{"compound": "ZnGaAlAs2S", "space_group": "P3m1", "method": "HSE06", "magnetic moment [μB per atom]": 0.0}
{"compound": "calcium cadmium oxide (CaCdO2)", "space_group": "P4/mmm", "method": "r²SCAN", "magnetic moment [μB per atom]": 0.0}
{"compound": "InNbF8", "space_group": "P422", "method": "r²SCAN+rVV10", "magnetic moment [μB per atom]": 0.0}
{"compound": "scandium titanium nitride (Sc2Ti3N6)", "space_group": "C2/m", "method": "r²SCAN", "magnetic moment [μB per atom]": 0.0}
{"compound": "Fe6Ni2N", "space_group": "P4/mmm", "method": "r²SCAN", "remark": "the magnetic order is undecided", "magnetic moment [μB per atom]": 0.0}
{"compound": "Li2CoN", "space_group": "P-3m1", "method": "r²SCAN", "magnetic moment [μB per atom]": 0.0}
{"compound": "magnesium cobalt selenide (Mg2CoSe3)", "space_group": "Pmmn", "method": "r²SCAN+rVV10", "magnetic moment [μB per atom]": 0.0}
{"compound": "tetragonal scheelite bismuth orthovanadate", "method": "r²SCAN+U+rVV10", "magnetic moment [μB per atom]": 0.0}
{"compound": "magnesium manganese scandium oxide (MgMnScO4)", "space_group": "P212121", "method": "r²SCAN+U", "remark": "the magnetic order is undecided", "magnetic moment [μB per atom]": 0.6}
{"compound": "lanthanum vanadium phosphide (LaVP2)", "space_group": "Cmm2", "method": "r²SCAN+rVV10", "magnetic moment [μB per atom]": 0.0}
{"compound": "Zn2N", "space_group": "P-6m2", "method": "r²SCAN", "magnetic moment [μB per atom]": 0.0}
{"compound": "aluminum vanadium oxide (Al2VO4)", "space_group": "Pmmn", "method": "r²SCAN+U", "magnetic moment [μB per atom]": 0.0}
{"compound": "palladium titanium oxide (PdTiO4)", "space_group": "Cmmm", "method": "r²SCANh", "magnetic moment [μB per atom]": 0.0}
{"compound": "Sc2SiSe5", "space_group": "Imm2", "method": "r²SCAN+rVV10", "magnetic moment [μB per atom]": 0.0}
{"compound": "intermetallic HfTa2W4", "space_group": "C2/m", "method": "r²SCAN", "magnetic moment [μB per atom]": 0.0}
{"compound": "intermetallic CrRu2Ir", "space_group": "Cmcm", "method": "r²SCAN", "magnetic moment [μB per atom]": 0.2}